First-principles data

When an O atom (bonded to 1 In, 1 Ga and 1 Zn; 3.41 Å from the defect) at interstitial H (charge -1; as H on metal; nearest metals Ga at 1.5 Å, In at 3.0 Å, Ga at 3.2 Å, Ga at 3.4 Å and Ga at 3.5 Å) in low-density amorphous InGaZnO4 (4.75 g/cm³) is calculated with r2SCAN meta-GGA (remark: such values missed their lab check; a learned potential made the glass; usually not the lowest form at this charge; the sign means little, as η is near 1), the oxygen-17 quadrupolar coupling C_Q is -3.77 MHz and the asymmetry parameter of the nuclear quadrupole interaction is 0.99. We ran LAK on r2SCAN geometries on an O atom (bonded to 1 In and 2 Ga; to 1 In and 3 Ga without the defect; 3.74 Å from the defect) at interstitial H (charge -1; as a hydroxyl; nearest metals Ga at 2.4 Å, Ga at 2.5 Å, In at 2.7 Å, Ga at 2.8 Å and In at 3.0 Å) in amorphous In-Ga oxide (In:Ga = 3:1) (remark: such values missed their lab check; a learned potential made the glass; it may ionize in a larger cell; metals trap two of the electrons, and in HSE06 such forms are almost never as stable as charge +1; includes a lasting rearrangement of the glass) and found that its oxygen-17 quadrupolar coupling C_Q is -4.68 MHz. We ran HSE06 on r2SCAN geometries on an O atom (bonded to 3 In and 1 Ga at 1.93 to 2.30 Å) in amorphous In-Ga-Zn oxide (In:Ga:Zn = 4:1:1) (defect-free, quenched sample 1) (remark: such values missed their lab check; a learned potential made the glass; the sign means little, as η is near 1) and found that its oxygen-17 quadrupolar coupling C_Q is 1.73 MHz. We ran LAK on r2SCAN geometries on an O atom (bonded to 3 In and 1 Zn; 2.43 Å from the defect) at interstitial H (charge -1; as H on metal; nearest metals In at 1.8 Å, In at 2.0 Å, In at 2.9 Å, In at 2.9 Å and In at 3.0 Å) in amorphous InZnO_x (In/Zn = 1/1) (remark: such values missed their lab check; a learned potential made the glass; usually not the lowest form at this charge; the sign means little, as η is near 1) and found that its oxygen-17 quadrupolar coupling C_Q is -1.46 MHz. When an O atom (bonded to 1 Ga and 2 Zn; to 1 Ga and 3 Zn without the defect; 3.52 Å from the defect) at an O vacancy holding two H (charge +2; as one H on metal and a hydroxyl; the missing O was bonded to 1 Ga and 3 Zn; nearest metals Ga at 1.7 Å, Zn at 2.0 Å, Zn at 2.1 Å, Zn at 2.4 Å and Ga at 3.3 Å) in amorphous In-Ga-Zn oxide (In:Ga:Zn = 1:3:6) is calculated with HSE06 on r2SCAN geometries (remark: such values missed their lab check; a learned potential made the glass; includes a lasting rearrangement of the glass), the oxygen-17 quadrupolar coupling C_Q is 4.69 MHz. We ran HSE06 on r2SCAN geometries on an O atom (bonded to 2 In, 1 Ga and 1 Zn; 3.96 Å from the defect) at interstitial H (charge -1; as H on metal; nearest metals Zn at 1.7 Å, Zn at 1.8 Å, In at 2.1 Å, In at 3.1 Å and In at 3.3 Å) in amorphous 2:1:1 indium-gallium-zinc oxide (remark: such values missed their lab check; a learned potential made the glass; usually not the lowest form at this charge) and found that its oxygen-17 quadrupolar coupling C_Q is 3.92 MHz. We ran r2SCAN meta-GGA on an O atom (bonded to 2 In and 2 Zn; 2.92 Å from the defect) at interstitial H (charge -1; as a hydroxyl; nearest metals Zn at 2.3 Å, Zn at 2.3 Å, Zn at 2.5 Å, In at 2.6 Å and Ga at 2.7 Å) in amorphous 5:1:6 indium-gallium-zinc oxide (remark: such values missed their lab check; a learned potential made the glass; it may ionize in a larger cell; metals trap two of the electrons, and in HSE06 such forms are almost never as stable as charge +1; includes a lasting rearrangement of the glass; the sign means little, as η is near 1) and found that its oxygen-17 quadrupolar coupling C_Q is 4.17 MHz and its asymmetry parameter of the nuclear quadrupole interaction is 0.97. When an O atom (bonded to 2 In and 1 Zn; 3.80 Å from the defect) at an O vacancy holding two H (charge +2; as one H on metal and a hydroxyl; the missing O was bonded to 2 In and 1 Zn; nearest metals In at 1.9 Å, Zn at 2.3 Å, In at 2.6 Å, Ga at 2.9 Å and Ga at 3.3 Å) in amorphous 3:2:1 indium-gallium-zinc oxide is calculated with HSE06 on r2SCAN geometries (remark: such values missed their lab check; a learned potential made the glass), the oxygen-17 quadrupolar coupling C_Q is 6.49 MHz. When an O atom (bonded to 4 Zn; 3.52 Å from the defect) at an O vacancy holding one H (charge -1; as H on metal; the missing O was bonded to 4 Zn; nearest metals Zn at 1.1 Å, Zn at 1.6 Å, Zn at 2.2 Å, Zn at 3.2 Å and Zn at 3.3 Å) in amorphous In-Ga-Zn oxide (In:Ga:Zn = 1:1:4) is calculated with HSE06 on r2SCAN geometries (remark: such values missed their lab check; a learned potential made the glass; metals trap two of the electrons, and in HSE06 such forms are almost never as stable as charge +1; includes a lasting rearrangement of the glass), the oxygen-17 quadrupolar coupling C_Q is 4.05 MHz. When an O atom (bonded to 2 In and 2 Zn at 2.05 to 2.14 Å) in amorphous 4:2:3 indium-gallium-zinc oxide (quenched sample no. 3, free of defects) is calculated with r2SCAN meta-GGA (remark: such values missed their lab check; a learned potential made the glass), the oxygen-17 quadrupolar coupling C_Q is 1.52 MHz and the asymmetry parameter of the nuclear quadrupole interaction is 0.78. When an O atom (bonded to 1 In, 2 Ga and 1 Zn; 3.19 Å from the defect) at an O vacancy (charge +2; the missing O was bonded to 2 In and 1 Ga; nearest metals In at 2.2 Å, Ga at 2.5 Å, In at 2.5 Å, Zn at 3.4 Å and In at 3.9 Å) in amorphous 1:1:2 indium-gallium-zinc oxide is calculated with r2SCAN meta-GGA (remark: such values missed their lab check; a learned potential made the glass; includes a lasting rearrangement of the glass), the oxygen-17 quadrupolar coupling C_Q is 3.27 MHz and the asymmetry parameter of the nuclear quadrupole interaction is 0.15.